Calculated properties

| Formula | Space group | System | Theory | Remark | Result |
|---|---|---|---|---|---|
| amorphous TiO2 with 4.1×10¹⁴ OH/cm² | - | TiCl4 adsorbed, cell footprint 1.46 nm² | transition-state theory on HSE06-D3(BJ)//r2SCAN+rVV10 | not checked against measurements; one patch of a glass that a learned potential made; the adsorbed molecule has a nearly broken bond | E_a(molecular desorption, 250 °C) in the Arrhenius rate law 1.68 eV; log10 of the rate coefficient for molecular desorption in s⁻¹ at 150 °C -2.4; log10 of the rate coefficient for molecular desorption in s⁻¹ at 250 °C 1.4; log10 of the rate coefficient for molecular desorption in s⁻¹ at 350 °C 4.0; log10 of the rate coefficient for molecular desorption in s⁻¹ at 450 °C 5.8 |
| quartz (silicon dioxide) | P3221, no. 154 | point defect O_i, spin state with total moment 0 μB for defect charge 0 and 1 μB for defect charge -1 | r2SCAN meta-GGA | a lower electronic state was found; such energies were too low in their lab check | vertical photoionisation energy for electron release from charge state -1 6.36 eV; photon energy of vertical emission on hole capture at charge -1, if radiative 0.25 eV |
| NiAl(110) (clean surface) | - | C atom (in a molecule with no bond to the surface; bonded to 3 H and C; one of 2 alike) of intact adsorbed Ru(EtCp)2, adsorbate coverage of 1.08 per nm² | r2SCAN on r2SCAN+rVV10 geometries | - | atoms-in-molecules (AIM) charge on C in the ground state 0.00 e |
| In-Ga-Zn oxide (amorphous, 1:1:2 metal atomic ratio) | - | O atom (bonded to 1 In and 2 Ga; 3.05 Å from the defect) at an O vacancy holding two H (charge +2; as one H on metal and a hydroxyl; the missing O was bonded to 1 In, 1 Ga and 2 Zn; nearest metals In at 2.0 Å, Zn at 2.2 Å, Zn at 2.4 Å, Ga at 2.6 Å and Zn at 3.5 Å) | HSE06 on r2SCAN geometries | such values missed their lab check; a learned potential made the glass; includes a lasting rearrangement of the glass | ¹⁷O C_Q 6.05 MHz |
| amorphous InGaZnO4 with a low mass density of 5.53 g cm⁻³ | - | O atom (bonded to 2 In and 1 Zn; 3.50 Å from the defect) at an O vacancy (charge 0; the missing O was bonded to 2 In and 1 Ga; nearest metals Ga at 1.2 Å, In at 1.8 Å, In at 2.6 Å, Ga at 3.3 Å and Zn at 3.6 Å) | r2SCAN meta-GGA | not checked against measurements; a learned potential made the glass; with the core hole its sign may differ | initial-state O 1s core-level shift (CLS) from the mean O binding energy in the defect-free film -0.84 eV; ΔE_B(O 1s, initial state) with respect to the same site in the defect-free cell -0.27 eV |
| (01-12) facet of InF3 | - | reaction In(acac)2* + F* + Hacac(g) → In(acac)3* + HF(g) at a top In atom (originally bonded to 6 F), simulation cell with a 1.17 nm² cross-section parallel to the surface | HSE06-D3(BJ)//r2SCAN+rVV10 | not checked against measurements; a state may be metastable; crowded by its periodic images | energy change on ligand uptake 1.14 eV |
| bixbyite indium sesquioxide | - | point defect C_In, 24d Wyckoff site with 6 oxygen neighbors, average site–O distance 2.19 Å | HSE06 + a hydrogenic model with r2SCAN's band mass | the host's gap may be too narrow; this method missed its lab check | E(+/0) - E_VBM 2.58 eV; E_CBM - E(+/0) 0.03 eV |
| CsCl-type LuPd | Pm-3m, no. 221 | single-crystalline, (110) top surface, in-plane current with I ⟂ [001], specularity parameter p = 0 at all surfaces | r2SCAN + a Boltzmann size-effect model | not checked against measurements; its bulk resistivity comes from a calculation that missed its lab check | thin-film resistivity at 295 K and 5 nm thickness 19.7 μΩ-cm; thin-film resistivity at 295 K and 10 nm thickness 13.7 μΩ-cm; thin-film resistivity at 295 K and 20 nm thickness 10.5 μΩ-cm |
| reaction AlH(Cp)* → AlH* + (Cp)* on Al-terminated RuAl(100) | - | - | harmonic transition-state theory on RPBE//rev-vdW-DF2 | DFT didn't follow the whole path | log10 k_f(200 °C) in s⁻¹ 8.3; log10 k_f(300 °C) in s⁻¹ 9.0; log10 k_f(400 °C) in s⁻¹ 9.6; log10 of the site-normalized backward rate constant in s⁻¹ at unit coverages, 300 °C 7.4 |
| fluorinated β-phase Ga2O3(010) with 11.6 F per square nanometre | - | reaction Ga(NMe2)2* + F* + Ga(NMe2)3(g) → Ga(NMe2)3* + GaF(NMe2)2(g) at a top Ga atom (originally bonded to 3 F and 2 O), simulation cell with a 1.37 nm² cross-section parallel to the surface | r2SCAN+rVV10 | not checked against measurements; a state may be metastable; the surface is metastable, as it has a lower form | energy change on ligand uptake 0.24 eV |
| the gas-phase dissociative ionization e⁻ + AlEt2Cl → AlEt2 + Cl⁺ + 2 e⁻ | - | - | CCSD(T)//ωB97X-D3(BJ) | not checked against measurements | 0 K thermochemical threshold energy 18.17 eV |
| acetylacetone (enol) adsorbed on Si(100)-(2×1), with one NH2 and one H on each dimer, and every NH2 on the same side of the row | - | coverage 0.85 per nm², reacted: 1 of its O on 1 Si, 1 of its C on 1 Si, inserted into a surface bond, and in the surface 1 Si-Si bond opened | r2SCAN+rVV10 | not checked against measurements; other products may be lower | ΔE_ads, reactive, from the gas phase (exothermic < 0) -1.10 eV |
| a parallel bilayer of BN sliding from Ab Bc to Ab Ca stacking | - | at +2% biaxial strain, sites lettered from the bottom, anions in capitals | rev-vdW-DF2 | not checked against measurements; sensitive to the choice of valence shells | shear DW energy (FK model) 0.711 eV/nm; FK-model line energy of a tensile stacking boundary 1.102 eV/nm; FK-model width of a tensile domain boundary 10.38 nm |
| Sb-substituted Al3Ti(110) (Al-terminated, one Al → Sb, site depth 5.4 Å) | - | - | rev-vdW-DF2 | - | vertical offset of Sb above the highest atoms of the clean substrate -5.30 Å; off-site relaxation distance of antimony 0.06 Å; d_min(Sb–Al) 2.79 Å; d_min(Sb–Ti) 2.85 Å; Bader effective charge of Sb -1.48 e; maximal displacement magnitude among host atoms 0.17 Å |
| decomposition of SiH3Cl* to SiH2Cl* + H* over silicon-terminated C54 TiSi2(111) with additional preadsorbed silicon (8.8 atoms/nm²) | - | 1.36 nm² of surface per periodic cell | rev-vdW-DF2 | not checked against measurements | reaction energy relative to isolated adsorbed species, without coadsorbate interactions -0.53 eV |
| Br-covered Pt(111) at a coverage of 11.2 Br atoms/nm², starting from the clean surface | - | reaction 1/2 Br2(g) → Br(surface), simulation cell with a 0.80 nm² cross-section parallel to the surface | r2SCAN+rVV10 | this method missed its lab check; a rebuilt layer, which a real surface needn't reach; r2SCAN+rVV10's magnetism here may be an artefact | mean energy of reaction for building up this coverage from zero -1.21 eV; incremental reaction energy, averaged from 7.5 per nm² up to this coverage -0.73 eV |